Calculated properties

We ran rev-vdW-DF2 on an α-In2Se3 bilayer with inward-facing fourfold-coordinated sides along the AcBbA BcCaB → AcBbA CaAbC sliding path (strain: +1% biaxial, stacking order: bottom → top, anions: uppercase) (remark: not checked against measurements; a layer's own planes slip at some shifts, so it may keep its form only by symmetry; sensitive to the choice of valence shells) and found that its γ_DW (shear, Frenkel-Kontorova) is 0.651 eV/nm, its E_DW (tensile wall, FK model) is 1.167 eV/nm and its width of a tensile stacking boundary according to the Frenkel-Kontorova model is 6.00 nm.